δ-TiCu
functional: r²SCAN
density of states N(E) averaged over approximately E_F ± 0.4 eV: 1.165 states/eV per atom